DFT results

ScCl₂* → ScCl* + Cl* on Al/Sc-terminated Al₃Sc(111)
functional: rev-vdW-DF2
TS Sc···Cl distance (bond cleavage): 3.76 Å
absolute value of the transition-state imaginary frequency, frozen slab: 46 1/cm
q_ads(TS), net Bader charge: -0.31 e
ZPE correction to the forward barrier: -0.01 eV